1. gaseous BMe2(NMe2), name: (dimethylamino)dimethylborane: ωB97X-D3(BJ) Hirshfeld charge on the B atom 0.17 e, Hirshfeld charge on each methyl ligand -0.08 e, Hirshfeld charge on the dimethylamido ligand 0.00 e
2. Si dangling bond (backed by three Si) with added F near the interface of SiO2 on Si(001) (model 3), 0.9 Å from interface 2 on the Si side: HSE06 (remark: one site in one model; the site was built around H, so may be tight; a lower structure may be missing; not checked against measurements) passivation reaction energy (negative if exothermic) exchanging atoms with F2 molecules (Fermi level at mid-gap of Si) -4.72 eV, passivation reaction energy (negative if exothermic) from HF, releasing 1/2 H2 (Fermi level at mid-gap of Si) -1.81 eV
3. (11-20)-plane 180° domain wall of wz-Ga0.933Sc0.067N, armchair-type inversion domain boundary, one disorder realization with 240 sites: PBEsol on r²SCAN+rVV10 geometries (remark: not checked against measurements) wall energy 335 mJ/m², mean barrier for the wall to move one step, held flat 285 mJ/m²
4. TiSi in Pnma, unsupported (010) film with a thickness of 1.09 nm, made, number of atomic layers N = 6: RPBE on rescaled r²SCAN geometries (remark: not checked against measurements) excess energy over the bulk crystal (0 K) 0.300 eV/atom, excess energy per nominal surface area (0 K) 1.74 J/m²
5. gas-phase ion-pair process e⁻ + RhCl(PF3) → RhCl⁺ + PF3⁻ + e⁻: ωB97M-V//ωB97X-D3(BJ) (remark: not checked against measurements; a ground state's spin is unsure) thermochemical threshold energy at 0 K 11.02 eV
6. organosilicate glass (SiCOH) in porous form (methyl:Si = 2:3, cell formula Si27C18O45H54), one NH3 molecule, diffusion bottleneck in a single cell, its center 1.95 Å from the closest atom of the guest-free glass, closest contact d(H···H) = 2.35 Å: PBE0-D3(BJ) on r²SCAN+rVV10 geometries (remark: not checked against measurements; the glass is a bond-switching model; what the saddle joins is unconfirmed; one of the path's saddles is unconfirmed, so the barrier may be too low; a lower path may be missing) barrier to permeation (highest point of the easiest path through the glass, relative to the free gas) -0.17 eV, barrier to diffusion (highest point of the easiest path through the glass, relative to the lowest site) 0.21 eV
7. low-k organosilicate glass (SiCOH) with a 1:3 CH3:Si ratio (Si30C10O55H30 supercell), reaction Si-CH3 + NH3 → Si-NH2 + CH4 of one molecule with one Si-CH3 bond, scission of one 1.83 Å bond chosen for its low-energy product, with 3 O and 1 C around the attacked silicon and 3 H and 1 Si around the leaving carbon, whose other bonds lie 109°, 112° and 113° from it: r²SCAN+rVV10 (remark: not checked against measurements; the glass is a bond-switching model) energy of the molecule beside the bond before it reacts (relative to the free gas and the empty glass) -0.03 eV
8. bare TiN(100), reaction Mo(NMe2)4 → C8H23MoN4* + H* (by C-H scission, on the surface's metal atoms; Mo(NMe2)4 = tetrakis(dimethylamido)molybdenum), 1.16 nm² cell, gas at 10 Pa: transition-state theory on optB88-vdW//r²SCAN+rVV10 (remark: r2SCAN+rVV10 missed its lab check on sticking probabilities; crowded by its periodic images; other bonds change too; the path was followed in a higher electronic state) log10 of the reverse rate constant in s⁻¹ (250 °C) 6.5
9. amorphous InGaZnO4 (cooled at 270 K/ps), Zn atom (bonded to 5 O; to 4 O without the defect; 3.46 Å from the defect) at an O vacancy holding two H (charge +2; as one H on metal and a hydroxyl; the missing O was bonded to 1 In, 1 Ga and 2 Zn; nearest metals Ga at 1.8 Å, Zn at 2.1 Å, In at 2.3 Å, Zn at 2.5 Å and Zn at 3.3 Å): r2SCAN (remark: not checked against measurements; a learned potential made the glass; without the cell's charged background, about 0.2 eV higher per unit of positive charge; with the core hole its sign may differ) initial-state Zn 1s binding-energy shift (relative to its element's mean in the defect-free film) -0.31 eV, initial-state Zn 1s binding-energy shift (relative to the same atom without the defect) -0.03 eV
10. gas-phase dissociative electron attachment e⁻ + Ru(EtCp) → Ru⁻ + EtCp: PBE0-D3(BJ)//ωB97X-D3(BJ) (remark: not checked against measurements; an atom's spin-orbit lowering may be too small) thermochemical threshold energy at 0 K 2.27 eV
11. reaction of Si(OH)F2-OH with H3PO4 in water that breaks the Si-O bond, microsolvated by 3 extra waters, 1 mol/L etchant, associative route: LC-ωPBE-D3(BJ)/SMD//B3LYP-D4 (remark: this method missed its lab check; in ωB97M-V/SMD it lies below a neighboring minimum, so is no barrier from that side) Gibbs energy of the second transition state relative to the separated reactants (H transfer, 25 °C) 16.5 kJ/mol
12. aqueous species NbO(C3H2O4)(OH)2(H2O)⁻, distorted octahedral, singlet, ligand bound by 2 carboxyl O; ligand, in any protonation state: malonate: ωB97M-V/SMD//B3LYP-D4 with no outer waters intrinsic atomic orbital charge on Nb 1.81 e, intrinsic atomic orbital charge on the malonate ligand -1.35 e, intrinsic atomic orbital charge on the water ligand 0.11 e, mean intrinsic atomic orbital charge per hydroxide ligand -0.44 e, intrinsic atomic orbital charge on the oxo ligand -0.69 e, intrinsic atomic orbital charge on the most positive H 0.430 e
13. cubic Sc2O3 in Ia-3, Cl replacing O neighboring a vacancy on the O sublattice, at the energy minimum of the migration path: PBEsol (remark: a rival form or path lies close; not checked against measurements) relaxation volume (charge +3, Fermi level at the valence band top) 13.2 Å³, relaxation volume (charge +3, Fermi level at the conduction band bottom) 16.2 Å³
14. wurtzite GaN in P63mc, Ru on Ga's site, net spin 0 μB at charge +1 and 1 μB at charge 0: HISS (remark: this method missed its lab check) transition level above valence band (+1/0) 2.59 eV, transition level below conduction band (+1/0) 1.47 eV
15. gas-phase ion-pair formation e⁻ + AlH(OiPr) → AlH⁻ + OiPr⁺ (rearranged) + e⁻: CCSD(T)//ωB97X-D3(BJ) (remark: not checked against measurements) thermochemical threshold energy at 0 K 8.98 eV
16. Al on the Ni sublattice at the Σ9 (221)[1-10] symmetric tilt GB of CsCl-ordered NiAl, 0.74 nm² per antisite atom: PBEsol (remark: not checked against measurements) segregation energy from a substitutional site in bulk NiAl (negative if bound) (most stable site) -1.19 eV
17. gaseous SrBr2⁺, doublet, cation of: strontium dibromide: ωB97X-D3(BJ) harmonic wavenumber (mode 1 of 3 in ascending order) 148 cm-1, harmonic wavenumber (mode 2 of 3 in ascending order) 170 cm-1, harmonic wavenumber (mode 3 of 3 in ascending order) 245 cm-1
18. H adatom on Ir(211) already carrying 14.6 F atoms/nm², surface cell area 1.09 nm²: optB88-vdW//rev-vdW-DF2 (remark: the same calculation in rev-vdW-DF2 missed its lab check on clean surfaces; the layer has a lower arrangement that the search missed) formation energy (against H2(g)) -0.16 eV, change in adsorption energy from the clean surface (positive if weaker) 0.55 eV
19. β-ZrF4(100), ligand transfer F* + Hacac → acac* + HF, which hands acac to a top Zr atom (originally bonded to 6 F), 1.54 nm² cell: r²SCAN+rVV10 zero-point correction to the activation barrier (from the adsorbed state) -0.12 eV, zero-point correction to the transition-state energy (relative to the separated reactants) -0.08 eV, zero-point correction to the adsorption energy before reaction 0.04 eV, zero-point correction to the reaction energy (from the separated reactants to the separated products) -0.09 eV
20. Si2ON2 in Cmc21, Ir on Si's site: r²SCAN with HSE06 band edges (remark: spin-orbit coupling matters here, and is left out; less sure for a partly filled d or f shell; a charge may not be stable; the carriers may be the host's own; the host's gap may be too narrow) transition level above valence band (+2/+1) 0.23 eV, transition level below conduction band (+2/+1) 6.38 eV
21. gas-phase ion-pair formation e⁻ + SiI(NMe2) → SiI⁺ + NMe2⁻ + e⁻: PBE0-D3(BJ)//ωB97X-D3(BJ) (remark: not checked against measurements) thermochemical threshold energy at 0 K 10.70 eV
22. tetragonal (P42/nmc) ZrO2 with Ca on 3.12% of the cation sites and compensating vacancies on 1.56% of the O sites, clamped to the polar phase's (111) plane at +1% biaxial strain, in its own lowest orientation, one quasi-random Zr31CaO63 cell: LDA (remark: not checked against measurements) shortest edge of the pseudocubic cell 5.062 Å, middle edge of the pseudocubic cell 5.063 Å, longest edge of the pseudocubic cell 5.142 Å
23. CH3C(C)C* → CH2C(C)C* + H* on Ni(111): RPBE//rev-vdW-DF2 (remark: not checked against measurements) reaction energy (each species adsorbed separately) 0.70 eV
24. HfO2 (amorphous, 6.7 surface F per nm²), inhibitor layer of (dimethylamino)trimethylsilane (bound by SiMe3(NMe2) + F* → C2H6N* + SiC3H9F), 1.19 nm² supercell: rev-vdW-DF2//r²SCAN+rVV10 (remark: r2SCAN+rVV10 missed its lab check on layers' densities and losses; another form might fill its gaps; one patch of a glass that a learned potential made; the slab has a lower form; this layer may not form) saturation coverage (until sites run out or further molecules gain over 0.8 eV less than the first) 3.3 molecules per nm²
25. gas-phase reaction LaEt3 → LaHEt2 + C2H4: PBE0-D3(BJ) (remark: not checked against measurements) reaction enthalpy at 298 K 134.2 kJ/mol, reaction entropy at 298 K and 1 bar 159 J/(mol K)
26. aqueous oxidation of the Si-Si bond of SiH(OSiH3)(SiH3)-SiH3 (a cluster model of silicon's native oxide) by H2O2, 3 extra explicit H2O, [etchant] = 1 M, multistep oxidation pathway: r²SCAN-D4/SMD//B3LYP-D4 (remark: this method missed its lab check; the change with temperature is unreliable) log10 of the Eyring rate per bond in s⁻¹ (80 °C, 1 mol/L of etchant) 2.2
27. m-ZrO2, Li replacing Zr, chemical potentials referenced to the elemental phases: r²SCAN with HSE06 band edges (remark: an unsure finite-size correction; not checked against measurements) formation energy with Fermi level in mid gap 7.54 eV, most stable charge with Fermi level in mid gap -3 e
28. F–Ar pair (neutral atoms, isolated), lowest-energy state found, separate α and β spatial orbitals: scalar-relativistic r²SCAN net number of unpaired spins (0.125 Å apart) 3, net number of unpaired spins (0.15 Å apart) 3, net number of unpaired spins (0.2 Å apart) 3, net number of unpaired spins (0.25 Å apart) 3, net number of unpaired spins (0.3 Å apart) 3, net number of unpaired spins (0.35 Å apart) 1
29. the gas-phase reaction ZnH(OEt) → ZnH2 + MeCHO: transition-state theory on ωB97M(2)//PBE0-D3(BJ) (remark: not checked against measurements) log10 of the high-pressure rate constant in s⁻¹ (200 °C) -3.0, log10 of the high-pressure rate constant in s⁻¹ (300 °C) -0.1, log10 of the high-pressure rate constant in s⁻¹ (400 °C) 1.9
30. a-SiO2 with an OH site density of 4.1 sites/nm², reaction Ru(tmm)(CO)3 → Ru(tmm)(CO)2* + CO (Ru(tmm)(CO)3 = tricarbonyl(trimethylenemethane)ruthenium) at a full inhibitor layer of butanoic acid (bound by nPrCOOH + OH* → C4H7O2* + H2O; 3.4 per nm²), less one molecule per cell,, 10 Pa gas pressure, 1.45 nm² cell: transition-state theory on r²SCAN+rVV10 (remark: not checked against measurements; an unconfirmed saddle; one patch of a glass that a learned potential made; the slab has a lower form; with estimated vibrations) log10 of the prefactor of the reaction from the adsorbed state in s⁻¹ (250 °C) 11.9, log10 of the rate constant of the reaction from the adsorbed state in s⁻¹ (250 °C) -4.2
31. Ni substituting for Si at the metastable form of the coincidence interface of Si-terminated NiSi2(111) with N-terminated TiN(111), one antisite atom per 0.88 nm², matched at 7:12 surface cells, rotated by 10.9°, TiN strained by -2.8% and -2.8%: PBEsol (remark: the same calculation in r2SCAN missed its lab check; an idealized interface, with no sites tried inside the TiN; the clean interface may be only metastable; the conductor would break within itself first; the fracture surfaces are metastable) Rice-Wang change in the work of separation per antisite atom (negative if embrittling) (antisite atom on the NiSi2 fracture surface) -0.41 eV
32. O–Bi pair (neutral atoms, isolated), lowest electronic state found, relative to the separated-atom limit: scalar-relativistic r²SCAN (remark: not checked against measurements; lacks spin-orbit coupling, which matters here) interaction energy (1.5 Å apart) 2.206 eV, interaction energy (1.6 Å apart) -0.892 eV, interaction energy (1.8 Å apart) -3.381 eV